Computed values

Compound  Space group  Theory  N(E) within ~0.2 eV of EF [states/eV per atom]
orthorhombic CaBa₃  Cmmm  DFT (LDA)  1.220